Computed values

At the r²SCAN+rVV10 level, LaRuF₇ (P2₁/c) (remark: the magnetic order is undecided) shows a largest atomic magnetic moment of 1.05 Bohr magnetons, a volume magnetization μ_0M of 0.00 T and a lowest energy among non-FM spin configurations, referenced to FM of 0.0 meV per magnetic atom. At the r²SCAN level, Ti₂TaVN₆ (P4̄m2) shows a largest atomic magnetic moment of 1.39 Bohr magnetons and a lowest energy among non-FM spin configurations, referenced to FM of -111 meV per magnetic atom.